Computed values

Ba<sub>3</sub>MoO<sub>6</sub> (010) (C2/m), 6.0 Å film by r²SCAN+D3(BJ) => surface energy 0.72 J/m2